Calculated properties

crystal & symmetry & method & E_f [eV/atom] & expt. \\
\hline
SrPb4S5 & #71 & r2SCAN & -1.05 & - \\
nickel nitride (Ni3N) & #187 & r2SCAN & 0.24 & Ni3N (P6322): formation enthalpy = 0.81 kJ/mol (298 K) \\